LiMgH3 [R3c] was studied in DD-r2SCANH, where its calculated bandgap equals 6.46 eV.

MnOsIr3 [Cm] was studied in DFT (r2SCAN), where its atomic volume equals 14.0 Å³/atom.

CuNi2O4 [Fd-3m] (double counting: fixed, kelvin: 600) was studied in PBEsol+DMFT at 600 K with a fixed double counting, where its magnetic-ion contribution to the states at the poorer edge of the DMFT gap (0 if there is no gap or a wide band sets it) equals 0.0 %.

Cs2CoO2 [C2/m] was studied in r2SCAN+rVV10, where its ΔEf equals -1.27 eV/atom.

UNi4C2 [P21/c] was studied in DFT (r2SCAN), where its total magnetic moment per atom equals 0.17 Bohr magnetons per atom.

Within DFT-PBE, PrRu3Si2 [P6/mmm] is found to have a K0 of 177 GPa.

Within an optimally tuned hybrid (PBE-based, with a spin-orbit correction), Bi2CdTiO6 [R3] is found to have an excess of the minimum direct energy gap over Eg as predicted by the optimally tuned hybrid of 0.08 eV.

SrZnSbH [P3m1] was studied in hybrid DFT (HSE06), where its atomic volume equals 21.5 Å³/atom.

Within r2SCAN+U, LiZnNiF6 [Cmm2] (remark: the magnetic order is undecided) is found to have a total magnetic moment per atom of 0.00 Bohr magnetons per atom.

Within r2SCAN+rVV10, CsAu (cesium auride) [P63/mmc] is found to have a K0 of 23 GPa.

Ba2Mn2SbAs3 [Imm2] was studied in DFT (r2SCAN), where its maximum atomic magnetic moment μ_max equals 4.01 Bohr magnetons, its magnetisation μ0M equals 0.00 T and its ferromagnetic stabilization energy relative to the lowest competing magnetic order equals -415 meV per magnetic atom.

Within DFT (r2SCAN), TlCuS [Pnma] is found to have an atomic volume of 23.9 Å³/atom.

Within PBE with spin-orbit coupling, by independent particles and with the shift to HSE06's gap, where absorption reaches 1 per μm, Mg3Be2Te5 [Cmc21] (gap: HSE06, wavelength: 589, thickness: 500) (remark: by direct transitions alone, 0.17 eV above the indirect gap) is found to have a photon energy at α = 1 × 10⁴ cm⁻¹ including spin-orbit coupling (SOC) of 3.35 eV.

gamma-copper(I) bromide [F-43m] was studied in r2SCAN+rVV10, where its calculated minimum vertical gap between the valence and conduction bands equals 0.88 eV. As measured, CuBr (F-43m) has a band gap of 3.08 eV.

Y3Ni2CuGa3 [P-62m] was studied in DFT (r2SCAN), where its modulus of elasticity in shear equals 40 GPa and its modulus of elasticity equals 105 GPa.

Within HSEsol, stannite-type copper magnesium tin selenide is found to have a calculated minimum vertical gap between the valence and conduction bands of 1.04 eV, a ρ of 5.18 g/cm3 and an energy above the convex hull of competing phases of 1 meV per atom. In the lab, it shows a density of 5.197 g/cm³ (tetragonal, X-ray density).